DFT results

- trigonal AlFe2Tb (space group P-3m1): r²SCAN shear modulus μ 51 GPa, Young's modulus 129 GPa